Calculated properties

Q: What does MACE-MPA-0 (machine-learned potential) give for TaMo (Cmmm)?
A: The formation energy from the elements is -0.10 eV atom⁻¹.

Task: estimate the WC result for Na2ZnTe2 (P21/c) (remark: doubtful: it includes the strain energy of another functional's geometry).
Answer: formation energy from the elements -0.69 eV atom⁻¹

Task: estimate the PET-MAD-S 1.6 (machine-learned potential) result for RuZr2NbN4 (Cmmm).
Answer: formation energy from the elements -1.10 eV atom⁻¹

Q: What does r2SCAN meta-GGA give for AlP (P-6m2)?
A: The formation energy from the elements is -0.13 eV atom⁻¹.
Experimentally, AlP (zinc blende, F-43m) has a formation enthalpy of -167 kJ/mol (298 K).

Task: estimate the DFT (PBEsol) result for Sn4S5Se3 (R3m).
Answer: formation energy from the elements -0.39 eV atom⁻¹

Q: What does RPBE give for LiAgCo2O4 (C2/m)?
A: The formation energy from the elements is -0.88 eV atom⁻¹.

Task: estimate the TPSS result for ScGaN2 (R-3m).
Answer: formation energy from the elements -1.03 eV atom⁻¹

Task: estimate the DFT-LDA result for Al5BN6 (P3m1).
Answer: formation energy from the elements -1.49 eV atom⁻¹

Q: What does PET-OMat-S (machine-learned potential) give for PbCdTe2 (P3m1)?
A: The formation energy from the elements is -0.33 eV atom⁻¹.

Task: estimate the PET-MAD-S 1.6+D3(BJ) (machine-learned potential) result for PbSnP2 (R3m).
Answer: formation energy from the elements 0.03 eV atom⁻¹

Task: estimate the PBE+D3 result for InAuO (Cmme) (remark: doubtful: it relaxed to a cell whose proportions differ from the given one's by over 8%).
Answer: formation energy from the elements -0.27 eV atom⁻¹

Task: estimate the DFT (PBEsol) result for Hf2ZrGeO8 (Pmm2).
Answer: formation energy from the elements -2.93 eV atom⁻¹

Q: What does PET-OMat-S (machine-learned potential) give for Zn2Ge (Fd-3m)?
A: The formation energy from the elements is 0.18 eV atom⁻¹.

Task: estimate the r²SCAN+D4 result for MgCd2SeTe2 (Cm).
Answer: formation energy from the elements -0.79 eV atom⁻¹

Task: estimate the r²SCAN+rVV10 result for SnO (Cmce).
Answer: formation energy from the elements -1.30 eV atom⁻¹
As measured, SnO (P4/nmm) has a formation enthalpy of -280.7 kJ/mol (298 K).

Task: estimate the DFT-LDA result for GeSnSeTe (P-6m2).
Answer: formation energy from the elements -0.06 eV atom⁻¹